Calculated properties

Q: What does r²SCAN give for an O atom (bonded to 1 In and 2 Zn; 3.23 Å from the defect) at an O vacancy (charge 0; the missing O was bonded to 2 Ga and 1 Zn; nearest metals Ga at 1.3 Å, Ga at 1.3 Å, Zn at 3.0 Å, Zn at 3.0 Å and Zn at 3.5 Å) in amorphous In-Ga-Zn oxide (In:Ga:Zn = 1:3:6) (remark: such values missed their lab check; a learned potential made the glass; includes a lasting rearrangement of the glass)?
A: The ¹⁷O quadrupole coupling constant (C_Q) is 4.86 MHz and the η$_{Q}$ is 0.63.

Task: estimate the ωB97M-V//ωB97X-D3(BJ) result for the gas-phase dissociation SiF4(NHMe2)⁻ (in loosely held pieces) → SiF3(NHMe2)⁻ (as loosely held pieces) + F (remark: not checked against measurements; the ion is at best metastable; a dipole-bound anion wouldn't show in this basis).
Answer: 0 K dissociation energy 4.06 eV

Q: What does r2SCAN with HSE06 band edges give for Mn at an interstitial site in Ga1 In1 O4 Zn1 (R3m) (with the pure elements as reservoirs) (remark: a lower state may be missing; an unsure finite-size correction; the guest may have taken a host atom's site; not checked against measurements)?
A: The energy of defect formation with the Fermi level at the gap centre is -1.26 eV and the thermodynamically stable charge state at E$_{F}$ = E$_{VBM}$ + E$_{g}$/2 is 3 e.

Q: What does LDA give for Ca-substituted polar orthorhombic ZrO$_{2}$ with Ca on 3.12% of cation sites and 1.56% of the O sites vacant to compensate it ((111) film at +1% biaxial strain, one quasi-random Zr31CaO63 cell, uniform polarization reversal with oxygen crossing the cation planes, through Pbcm) (remark: the same calculation in r2SCAN+rVV10 missed its lab check; real films switch at far lower fields)?
A: The intrinsic E$_{c}$ from the steepest slope of the path (forward) is 18.0 MV/cm and the ideal coercive field from the steepest point of the switching energy profile, backward is 15.5 MV/cm.

Task: estimate the optB88-vdW on rev-vdW-DF2 geometries result for an ordered monolayer of the carboxylic acid C7H6O2 (R-COOH → RCOO* + ½ H2, R = phenyl) on bare Cu(111) (3.64 molecules per nm², 1 per cell) (remark: this kind of calculation missed its lab check; such changes were mostly too negative; noisy by about 0.05 eV).
Answer: coating-induced work function change -1.04 eV

Task: estimate the HSE06-D3(BJ)//r2SCAN+rVV10 result for the reaction O-H* + SiH2(NEt2)2 → O-SiH(NEt2)2* + H2 (SiH2(NEt2)2 = bis(diethylamino)silane) on methylated amorphous SiO2 (a model of SiOCH), with 2.8 Si-CH3 and 1.4 OH per nm² (1.45 nm² cell) (remark: r2SCAN+rVV10 missed its lab check on barriers; one patch of a glass that a learned potential made; the slab may have a lower form).
Answer: reaction barrier from the adsorbed state 1.59 eV and E$_{TS}$ relative to the separated reactants 0.50 eV

Q: What does r²SCAN give for MgHg2 (I4/mmm) (r2SCAN structure)?
A: The ballistic-limit conductance per cross-sectional area, current crossing the (001) plane is 0.480 ×10¹⁵ S/m², the ballistic-limit conductance per cross-sectional area, current crossing the (100) plane is 0.601 ×10¹⁵ S/m², the ballistic-limit conductance per cross-sectional area, current crossing the (110) plane is 0.615 ×10¹⁵ S/m², the ballistic-limit conductance per cross-sectional area, current crossing the (101) plane is 0.592 ×10¹⁵ S/m² and the ballistic-limit conductance per cross-sectional area, current crossing the (111) plane is 0.614 ×10¹⁵ S/m².

Q: What does ωB97M-V//ωB97X-D3(BJ) give for the gas-phase dissociation TaHF3⁺ → TaHF2⁺ + F (remark: not checked against measurements)?
A: The 0 K dissociation energy is 6.46 eV.

Q: What does DD-r2SCAN give for a vacancy of O next to a vacancy of O in β-Ga2O3 (C2/m) (on the O site with 3 Ga neighbours at a mean 1.91 Å and the O site with 3 Ga neighbours at a mean 1.87 Å, net spin 0 μB at charge +2 and 1 μB at charge +1) (remark: one charge is never the lowest (negative U); from an extrapolated curve; such barriers missed their lab check, and real ones can be far lower)?
A: The classical thermal barrier for electron capture from the 1D configuration-coordinate model, starting charge state +2 is 0.00 eV and the Marcus barrier for electron capture in charge state +2 is 0.00 eV.

Task: estimate the detailed balance with unit sticking on optB88-vdW//rev-vdW-DF2 result for atomic Cl adsorbed on Al/Ir-terminated IrAl(110) (remark: the same calculation in rev-vdW-DF2 missed its lab check on binding energies).
Answer: log₁₀ of the desorption rate coefficient in s⁻¹ at 200 °C -20.2, log₁₀ of the desorption rate coefficient in s⁻¹ at 300 °C -14.3 and log₁₀ of the desorption rate coefficient in s⁻¹ at 400 °C -10.1

Task: estimate the r²SCAN result for the asymmetric 35.4° grain boundary (1 -4 1)/(-11 -4 5) (Σ27) in fcc Rh.
Answer: area-normalised excess volume 0.34 Å and min. Rh-Rh interatomic distance, d$_{min}$ 2.44 Å

Q: What does HSE06-D3(BJ)//r2SCAN+rVV10 give for the reaction SiH3CH3(g) → SiH2CH3* + H* (dissociative adsorption; SiH2CH3 goes to the C atom and H to the Si atom) at an atom of a step's edge and a top atom bonded to it (bare C and bare Si) on otherwise H-terminated 4H-SiC(0001) with bilayer steps (2.62 nm² cell) (remark: not checked against measurements)?
A: The adsorption energy of the reactant before it reacts (negative values mean binding) is -0.78 eV and the ΔE$_{rxn}$ from the separated reactants to the product is -2.89 eV.